First-principles data

structurally distorted (100)-oriented cubic TaN with a bare surface, surface N atom (bonded to 5 Ta, and to Si of the adsorbate; 0.6 Å below the adsorbate-free surface's top heavy atom) beside intact adsorbed SiH3(NiPr2), θ = 0.65 nm⁻² by r2SCAN ΔSCF on r2SCAN+rVV10 geometries (remark: its lab check passed, but had no case like this; the thin slab distorts; the surface is metastable, as it has a lower form; the slab is probably too thin, so it may be 0.4 eV off; at best metastable, as a reacted form is lower) -> N 1s binding energy (referenced to the Fermi level, calibrated to one measured line) 397.85 eV, N 1s binding energy shift relative to the substrate peak -0.58 eV, N 1s CLS in the initial-state approximation, relative to the substrate peak -0.84 eV, ΔBE_final(N 1s) vs. substrate peak 0.26 eV
clean Mo(110), N atom (in C4H11NSi; bonded to 2 C and Si, and to Mo of the surface) of reacted SiH3(NEt2) (split into C4H11NSi (on Mo) and 2 × H (on Mo)), θ = 0.89 nm⁻² by r2SCAN ΔSCF on r2SCAN+rVV10 geometries (remark: its lab check passed, but had no case like this; other products may be lower) -> N 1s binding energy (referenced to the Fermi level, calibrated to one measured line) 399.01 eV
clean monoclinic HfO2(-111) surface, N atom (in C4H13N2Si; bonded to 2 C and Si, and to Hf of the surface; one of 2 alike) of the adsorbed product of the step SiH(NMe2)3 → SiH(NMe2)2* + NMe2*, θ = 0.76 nm⁻² by PBEsol ΔSCF on r2SCAN+rVV10 geometries (remark: its lab check passed, but had no case like this; the product may have lower forms) -> N 1s binding energy (referenced to the vacuum level of the adsorbate-free surface, calibrated to one measured line) 405.05 eV
dried amorphous SiO2 surface with strained, exposed Si and a free OH density of 1.4 nm⁻², N atom (bonded to 2 C and Si) of intact adsorbed SiH2(NEt2)2, θ = 0.69 nm⁻² by HSE06 ΔSCF on r2SCAN+rVV10 geometries (remark: its lab check passed, but had no case like this; one small patch, and a learned potential made the glass; the surface is metastable, as it has a lower form; at best metastable, as a reacted form is lower) -> N 1s binding energy (referenced to the vacuum level of the adsorbate-free surface, calibrated to one measured line) 404.68 eV
clean β-Si3N4(10-10) slab, N atom (in C6H17HfN3; bonded to 2 C and Hf, and to Si of the surface) of reacted Hf(NMe2)4 (split into C6H17HfN3 (on N and Si), H (on N) and C2H6N (on Si)), θ = 0.76 nm⁻² by r2SCAN ΔSCF on r2SCAN+rVV10 geometries (remark: its lab check passed, but had no case like this; other products may be lower) -> N 1s binding energy (referenced to the vacuum level of the adsorbate-free surface, calibrated to one measured line) 405.78 eV, N 1s binding energy shift relative to the substrate peak 2.26 eV, N 1s CLS in the initial-state approximation, relative to the substrate peak 2.05 eV, ΔBE_final(N 1s) vs. substrate peak 0.21 eV
clean Cu(100), N atom (in H3N2; bonded to H and N, and to 2 Cu of the surface) of the adsorbed product of the step N2H4 → NHNH2* + H* (N2H4 dissociates at a bond to H), θ = 0.99 nm⁻² by PBEsol ΔSCF on r2SCAN+rVV10 geometries (remark: the product may have lower forms) -> N 1s binding energy (referenced to the Fermi level, calibrated to one measured line) 398.86 eV
bare (10-10) face of GaN, surface N atom (bonded to 3 Ga, and to C of the adsorbate; level with the adsorbate-free surface's top heavy atom) beside intact adsorbed RuCp2, θ = 1.01 nm⁻² by r2SCAN ΔSCF on r2SCAN+rVV10 geometries (remark: its lab check passed, but had no case like this; partly dissociated, with a bond stretched by over 18%) -> N 1s binding energy (referenced to the vacuum level of the adsorbate-free surface, calibrated to one measured line) 402.20 eV, N 1s binding energy shift relative to the substrate peak 0.42 eV, N 1s CLS in the initial-state approximation, relative to the substrate peak 0.07 eV, ΔBE_final(N 1s) vs. substrate peak 0.35 eV
silicon (100) surface in the 2×1 reconstruction with one fluorine atom bonded to each dimer atom, N atom (in C2H6N; bonded to 2 C, and to Si of the surface) of reacted Ti(NMe2)4 (split into C6H18FN3Ti (with F from the slab, with no bond to the surface) and C2H6N (on Si)), θ = 0.85 nm⁻² by r2SCAN ΔSCF on r2SCAN+rVV10 geometries (remark: its lab check passed, but had no case like this; other products may be lower) -> N 1s binding energy (referenced to the vacuum level of the adsorbate-free surface, calibrated to one measured line) 404.21 eV
anatase TiO2(001) hydroxylated to 4.7 terminal OH groups/nm², N atom (in H3N2; bonded to 2 H and N, and to Ti of the surface; accepting an H bond from O) of the adsorbed product of the step OH* + N2H4 → NHNH2* + H2O, θ = 0.78 nm⁻² by PBEsol ΔSCF on r2SCAN+rVV10 geometries (remark: the real surface's full reconstruction is left out; the product may have lower forms) -> N 1s binding energy (referenced to the vacuum level of the adsorbate-free surface, calibrated to one measured line) 406.28 eV
a-Al2O3 (7.2 OH/nm²), N atom (bonded to C and W; accepting an H bond from O) of intact adsorbed W(NtBu)2(NMe2)2, θ = 0.45 nm⁻² by PBEsol ΔSCF on r2SCAN+rVV10 geometries (remark: its lab check passed, but had no case like this; one small patch, and a learned potential made the glass; the surface is metastable, as it has a lower form; at best metastable, as a reacted form is lower) -> N 1s binding energy (referenced to the vacuum level of the adsorbate-free surface, calibrated to one measured line) 402.48 eV
bare bixbyite In2O3(111), N atom (bonded to 2 C and Hf, and to In of the surface; one of 2 alike) of intact adsorbed Hf(NEtMe)4, coverage 0.56 per nm² by r2SCAN ΔSCF on r2SCAN+rVV10 geometries (remark: its lab check passed, but had no case like this) -> N 1s binding energy (referenced to the vacuum level of the adsorbate-free surface, calibrated to one measured line) 403.48 eV
nitrided SiO2 on the polar faces of 4H-SiC, N atom (bonded to 3 Si at 1.78 to 1.80 Å; 2.8 Å from the defect's centre; 1.0 Å into the 4H-SiC from the interface at the C face (000-1) of 4H-SiC) at interstitial H (charge -1; 0.5 Å into the amorphous SiO2 from the interface at the C face (000-1) of 4H-SiC) in a stack by HSE06 ΔSCF (remark: atoms' shifts narrowly missed their lab check; one small model of the interface; its carriers may lie in a trap of the stack's own; the H stays a proton, with its electrons on the stack's own atoms) -> binding-energy separation between the N 1s core level and the 4H-SiC VBM (calibrated with one measured line) 395.67 eV
monoclinic HfO2(001) slab contacted on both sides by TiN(111), added N atom (bonded to 3 Ti at 2.11 to 2.34 Å and 2 Hf at 2.14 to 2.17 Å; 1.4 Å outside the electrode's outer plane) at interstitial N (1.4 Å outside the electrode's outer plane) in a stack by PBEsol ΔSCF on r2SCAN geometries (remark: atoms' shifts narrowly missed their lab check; one small model of the interface) -> N 1s BE (vs. EF, calibrated to one measured line) 397.53 eV, N 1s BE shift vs. the mean BE inside the defect-free electrode 0.19 eV, initial-state N 1s CLS vs. the mean electrode-interior line without the defect 0.08 eV, final-state shift ΔE_final(N 1s) from the defect-free electrode-interior average 0.11 eV